We ran DFT-r2SCAN on a (10-12)-oriented surface of trigonal Mg2ZnO3 (space group P-3m1) and found that its VBM depth below vacuum is 5.21 eV. We ran r²SCAN+rVV10 on a (010)-oriented surface of monoclinic Cd3Se2S (space group Cc) and found that its VBM depth below vacuum is 6.04 eV. When a (010)-oriented surface of triclinic MgMo3S4 (space group P-1) is calculated with r²SCAN+rVV10, the VBM depth below vacuum is 4.91 eV. When a (100)-oriented surface of orthorhombic POBr2F (space group Pnma) is calculated with r²SCAN+rVV10, the VBM depth below vacuum is 7.50 eV. We ran DFT-r2SCAN on a (110)-oriented surface of orthorhombic KSi2N3 (space group Cmc2_1) and found that its VBM depth below vacuum is 3.29 eV. We ran DFT-r2SCAN on a (101)-oriented surface of tetragonal CaCoN (space group P4_2/mmc) and found that its VBM depth below vacuum is 2.85 eV. When a (001)-oriented surface of monoclinic P4O3S6 (space group P2_1/m) is calculated with r²SCAN+D4, the VBM depth below vacuum is 7.06 eV. When a (30-1)-oriented surface of monoclinic ordered CdGeAs0.5P1.5 (space group C2) is calculated with DFT-r2SCAN, the VBM depth below vacuum is 5.31 eV.